DFT results

Within r2SCAN+rVV10, trigonal ordered Mg$_{0.5}$Cd$_{2.5}$PCl$_3$ (P$\bar{3}$m1) is found to have a density of 4.11 g/cm³, an energy above competing phases of 13 meV/atom and a cohesive energy of 2.81 eV/atom. Within r2SCAN+rVV10, a neutral Te vacancy in Ag2CuTaTe4 (P-42m) is found to have a change of the net moment by a vacancy of 0.00 μB. monoclinic Ca1 La2 O6 Ti1 (P2$_1$/c) was studied in r2SCAN+rVV10, where its density equals 5.70 g/cm³ and its cohesive energy equals 6.91 eV/atom. LaPN2 (C2/c) was studied in the study of doping limits (r2SCAN, against HSE06's band edges), where its n-type doping limit below the conduction-band bottom equals -0.44 eV, its p-type doping limit above the valence-band top equals 0.95 eV and its lower doping limit equals -0.44 eV.